Computed values

HSE run on tetragonal YInO2S (P4mm) finished: calculated minimum direct energy gap = 3.287 eV